With optB88-vdW, we obtain for NaGaO2 (sodium gallium oxide) in R-3m (with the lattice vectors of AgGaO2) an effective mass of electrons of 0.24 m₀. With HISS+SOC, we obtain for AgTeS2 in Pmn21 a theoretical energy gap of 0.00 eV.